MACE-MPA-0 (machine-learned potential) predicts that oxygen on the nitrogen site (next to 3 Hf and 3 Zr) in CHfN₂Zr₂ (#156) (on 1 of 8 sublattice sites) has a substitutional energy of -1.64 eV.

DFT-PBEsol predicts that boron on the aluminum site (next to 9 Al and 3 Cu) in Al₃Cu (#12) (on 1 of 27 sublattice sites) (remark: doubtful) has a substitutional energy of 2.15 eV.

r2SCAN+D3(BJ)-ATM gives tellurium on the selenium site in glaserite-type K₃NaO₈Se₂ (on 1 of 6 sublattice sites) a substitutional energy of 0.29 eV.

DFT-PBEsol gives Hf substituting for Mo in MoCrC2 (P63/mmc) (1 in 8) (remark: doubtful) a substitutional energy of 0.21 eV.

DFT-PBE gives antimony on the tin site in Si₃Sn (#156) (on 1 of 9 sublattice sites) a substitutional energy of 0.45 eV.

DFT-PBEsol predicts that barium on the strontium site in SrGe₂ (strontium digermanide) (#164) (on 1 of 9 sublattice sites) (remark: doubtful: it includes the strain energy of another functional's geometry) has a substitutional energy of 0.01 eV.

DFT-PBEsol gives boron on the fluorine site in FLi₂ (#164) (on 1 of 9 sublattice sites) (remark: doubtful: it includes the strain energy of another functional's geometry) a substitutional energy of 7.64 eV.

DFT-PBE gives Cr substituting for Ni in NiTe2 (Pa-3) (1 in 8) (remark: doubtful: it includes the strain energy of another functional's geometry) a substitutional energy of 0.20 eV.

DFT-r2SCAN predicts that B substituting for Si (site 1 of 2) in Si3GeO8 (C2) (1 in 12) has a substitutional energy of 4.54 eV.

DFT-PBE predicts that carbon on the nitrogen site in delta-titanium nitride (on 1 of 16 sublattice sites) (remark: doubtful: it includes the strain energy of another functional's geometry) has a substitutional energy of 1.39 eV.

PBE+D4 predicts that S substituting for Br in SiPBr (Ima2) (1 in 10) (remark: doubtful: it includes the strain energy of another functional's geometry) has a substitutional energy of 0.35 eV.

SevenNet-l3i5 (machine-learned potential) predicts that V substituting for W in a sheet of WSe2 (1 in 12) has a substitutional energy of -0.70 eV.